DFT results

formula, space group, system, method, remark, result
AlW2Ti2C3, "P3m1, No. 156", "Ge dopant on an Al site (Ge_{Al}) (next to 6 Al and 6 Ti), dopant: Ge, 25%", DFT (PBE), -, density of states N(E) averaged over approximately E_F ± 0.4 eV 0.327 states/eV per atom
Si5C3Ge2, "Cm, No. 8", "Ga dopant on a Si site (Ga_{Si}) (site 5 of 5), dopant: Ga, 6.67%", DFT (PBEsol), -, density of states N(E) averaged over approximately E_F ± 0.4 eV 0.158 states/eV per atom
V3Ta3B4, "P2/m, No. 10", "N dopant on a B site (N_{B}) (site 1 of 2), dopant: N, 12.5%", r2SCAN+D3(BJ)-ATM+SOC, -, density of states N(E) averaged over approximately E_F ± 0.4 eV 0.303 states/eV per atom
MoCrTaC3, "P3m1, No. 156", +1% biaxial strain in the (0001) plane, RPBE, -, density of states N(E) averaged over approximately E_F ± 0.4 eV 0.475 states/eV per atom; spin polarization P close to the Fermi level 7.33 %; highest spin magnetic moment among all atomic sites 1.872 Bohr magnetons
RuIn, "Pm-3m, No. 221", -, DFT (PBEsol), doubtful, density of states N(E) averaged over approximately E_F ± 0.4 eV 0.929 states/eV per atom
ordered Zr0.5Ti0.5Se1.5Te0.5, "Pm, No. 6", "Hf dopant on a Ti site (Hf_{Ti}), 1 out of 4", r2SCAN+D3(BJ), -, density of states N(E) averaged over approximately E_F ± 0.4 eV 0.250 states/eV per atom
rock-salt YSb, Fm-3m, "S substituting for Sb, 1 in 16", DFT (PBEsol), -, density of states N(E) averaged over approximately E_F ± 0.4 eV 0.181 states/eV per atom
CaCu5-type LaCu5, P6/mmm, "Hf substituting for La, 16.7% Hf", DFT (r2SCAN), -, density of states N(E) averaged over approximately E_F ± 0.4 eV 0.564 states/eV per atom